With RPBE on r2SCAN+rVV10 geometries, we obtain for a shorted capacitor of polar (Pca21) Hf0.5Zr0.5O2 (001) between Ti-ended TiN(111) electrodes (8 cation planes thick, ordered alloy, rock-salt TiN strained to fit the film, abrupt single-domain model, polarization counted from cubic fluorite, polarized from bottom to top, with one added O atom between cation planes 2 and 3 from the bottom, one per 79 Å², neutral cell) (remark: not checked against measurements; the film became distorted at an interface) a formation energy of the added O (relative to O2 at 0 K, uncorrected) of -2.24 eV.